Computed values

Ba2NF (P-3m1), +4.5% biaxial strain in the (0001) plane | GLLB-SC (remark: doubtful) | hole eff. mass (directional harmonic avg.) 4.519 m_0
ordered W₀.₅Mo₀.₅STe (#8), biaxially strained by -0.75% in the (100) plane | r2SCAN meta-GGA | hole eff. mass (directional harmonic avg.) 1.546 m_0